Computed values

r2SCAN gives the recoil ejection of N from the surface of N/Cu(111) at a coverage of 18.2 atoms/nm² (kick along the outward normal to the N atom, which has 4 N-Cu bonds to the surface and is outermost, 0.66 nm² cell at 0 K) a mean length of its N-Cu bonds to the surface (before the kick) of 1.88 Å, a Bader charge of the kicked N (before the kick) of -1.13 e and a mean Bader charge of the Cu bonded to it (before the kick) of 0.50 e.